- Mo(CH2CHCH2)Cp(CO)2 adsorbed on Mo(111): rev-vdW-DF2 (remark: some starts fell apart, so it may be short-lived) shortest bond from adsorbate Mo to surface Mo 2.75 Å, shortest bond from adsorbate C to surface Mo 2.14 Å, shortest bond from adsorbate H to surface Mo 1.93 Å, shortest bond from adsorbate O to surface Mo 2.12 Å, longest C-C bond length within the adsorbate 1.53 Å, longest Mo-C bond length within the adsorbate 2.42 Å